MgPt (space group #123); PBEsol; resistivity of a square wire of width 8 nm at 300 K: 11.2 μΩ cm
Mg3Ti2B10 (space group #191); PBEsol; resistivity of a square wire of width 8 nm at 300 K: 16.3 μΩ cm
CsIr2P2 (space group #139); PBEsol; resistivity of a square wire of width 8 nm at 300 K: 36.4 μΩ cm
ScCoGeH (space group #129); PBEsol; resistivity of a square wire of width 8 nm at 300 K: 39.5 μΩ cm
LaIn2Sn (space group P4/mmm); PBEsol; resistivity of a square wire of width 8 nm at 300 K: 26.1 μΩ cm
CoPtP (space group P4/nmm); PBEsol; resistivity of a square wire of width 8 nm at 300 K: 54.9 μΩ cm
MgRh4Al3 (space group #229); PBEsol; resistivity of a square wire of width 8 nm at 300 K: 27.9 μΩ cm
SrThAu2Ge2 (space group P-3m1); PBEsol; resistivity of a square wire of width 8 nm at 300 K: 121.9 μΩ cm